Calculated properties

## Ta₁₁Cr (#65)
SCAN+rVV10 results
mean density of states in a window of roughly ±0.4 eV centred on EF: 1.236 states/eV per atom

## Ba2Ru2O7 (Fd-3m)
DFT (PBEsol) results
mean density of states in a window of roughly ±0.4 eV centred on EF: 0.832 states/eV per atom

## Y₅Ti₃N₈ (#166)
TM results
mean density of states in a window of roughly ±0.4 eV centred on EF: 0.277 states/eV per atom

## Pd2B (I4/mcm), on the lattice of Co2B
hybrid DFT (HSE06) results
mean density of states in a window of roughly ±0.4 eV centred on EF: 0.244 states/eV per atom
polycrystalline shear modulus in the Voigt-Reuss-Hill approximation: 165.6 GPa
VRH Young's modulus: 465.6 GPa
elastic stiffness coefficient c11: 1111 GPa
elastic stiffness coefficient c12: 789.0 GPa
elastic stiffness coefficient c13: 637.2 GPa

## Al₃P₂As (#15)
DFT-LDA results
mean density of states in a window of roughly ±0.4 eV centred on EF: 0.347 states/eV per atom

## WVS₂Te₂ (#187), no spin
DFT-LDA results
mean density of states in a window of roughly ±0.4 eV centred on EF: 0.730 states/eV per atom

## TiNbRh₆Ga₄ (#65)
DFT (r2SCAN) results
mean density of states in a window of roughly ±0.4 eV centred on EF: 0.444 states/eV per atom

## MnFe8Pt3Pd4 (P4mm), on the lattice of MnFe8Co3Pd4
HSE12s results
remark: doubtful: it relaxed to a cell whose proportions differ from the given one's by over 8%
mean density of states in a window of roughly ±0.4 eV centred on EF: 0.519 states/eV per atom
spin polarization near EF: -53.05 %
max. atomic spin moment ms: 4.120 μB

## C₂₄H₁₂Cl₄N₄O₂S₈ (#2), at 2 GPa
r2SCAN+D4 results
mean density of states in a window of roughly ±0.4 eV centred on EF: 0.071 states/eV per atom

## Cr3FeCo4 (I4/mmm)
DFT (r2SCAN) results
remark: doubtful: the cell isn't fully relaxed
mean density of states in a window of roughly ±0.4 eV centred on EF: 0.952 states/eV per atom
spin polarization near EF: -33.92 %
max. atomic spin moment ms: 2.648 μB

## Zr₃VC₂P₂ (#164)
r2SCAN+SOC results
mean density of states in a window of roughly ±0.4 eV centred on EF: 0.392 states/eV per atom

## WMo₁₀ (#12)
DFT (r2SCAN) results
mean density of states in a window of roughly ±0.4 eV centred on EF: 0.589 states/eV per atom